Simulation summary

| crystal | symmetry | case | theory | remark | result |
|---|---|---|---|---|---|
| Nb3SnS6 | P6322 | neutral Nb interstitial, 40-atom cell, from the pure elements | LDA | doubtful: it includes the strain energy of another functional's geometry | ΔEf 0.77 eV |
| MoNi3 | P63/mmc | - | HSE06 | - | calculated Eg 0.00 eV |
| La3Al3Si | Imm2 | (010) surface, 11.0 Å film | HSE12+SOC | doubtful: it includes the strain energy of another functional's geometry | E_surf 1.20 J/m2 |
| Hg₃STe₂(100) surface | Cmc2₁ | 6.7 Å slab | HSE03 | - | calculated Eg 1.70 eV |
| BaSr₂Ag₆ | P6/mmm | Zn substituting for Ag, 1-in-18 replacement | optPBE-vdW | - | DOS near EF (about ±0.4 eV) 0.432 states/eV per atom |
| CaAg₂TeSe₄ | Imma | neutral Ag vacancy (site 1 of 2), 32-atom simulation cell, with respect to the elemental phases | r2SCAN | - | ΔEf 0.59 eV |
| KB₃S₅ | P1 | As substituting for S (site 2 of 5), 1-in-20 replacement | r2SCAN | - | calculated maximum gap around the Fermi energy 1.175 eV; calculated gap between the highest occupied and lowest unoccupied levels 1.175 eV |
| stannite-type copper zinc germanium sulfide | - | Sn substituting for Zn, 1-in-4 replacement | MS0 | doubtful: it includes the strain energy of another functional's geometry | energy of substitution 2.16 eV |
| LaY₄Al₅(101) surface | P4/mmm | 10.6 Å slab | rev-vdW-DF2 | - | DOS near EF (about ±0.2 eV) 0.781 states/eV per atom |
| Pb5STe2Se2 | Imm2 | - | HSE06 | - | calculated Eg 0.79 eV |
| Ti₃WGeSi₇ | P2 | neutral Ti vacancy (next to 10 Si, 2 Ti and 2 W), 36-atom simulation cell, with respect to the elemental phases | PET-OMat-S (machine-learned potential) | - | ΔEf 3.71 eV |
| VNbO4 | C2/m | (001) surface, 6.2 Å film | HISS | - | maximum atom-resolved spin moment 1.623 μ_B |
| TlAt | Fm-3m | (001) surface, 3.5 Å film | PBEsol+SOC | - | ionization potential (IP) 4.47 eV |
| RbLiWO₄ | I4̄ | - | MACE-MPA-0 (machine-learned potential) | - | isotropic shear modulus μ (Hill approximation) 13.12 GPa; isotropic Young's modulus in the Voigt–Reuss–Hill (VRH) scheme 34.56 GPa; elastic modulus C11 55.41 GPa; elastic modulus C12 21.85 GPa; elastic modulus C13 25.72 GPa; elastic modulus C33 33.67 GPa |
| thortveitite-type scandium disilicate | - | neutral Sc vacancy, 33-atom simulation cell, with respect to the elemental phases | LDA | doubtful: it includes the strain energy of another functional's geometry | ΔEf 15.00 eV |
| YAgSSe | R-3m | Br substituting for S, 1 in 8 | mBEEF | - | calculated maximum gap around the Fermi energy 2.125 eV; calculated gap between the highest occupied and lowest unoccupied levels 0.000 eV |